| crystal | symmetry | case | functional | G₀W₀(HSE06) fundamental gap [eV] | smallest same-spin direct gap from G0W0 on top of HSE06 [eV] | energy separation between spin-up and spin-down conduction band minima from one-shot GW on HSE06 [eV] | splitting between majority- and minority-spin valence band edges in HSE06-based G0W0 [eV] |
|---|---|---|---|---|---|---|---|
| monoclinic Zn2MnO3 | Cc | start: HSE06 | G₀W₀@HSE06 | 2.86 | 2.87 | 0.00 | 0.00 |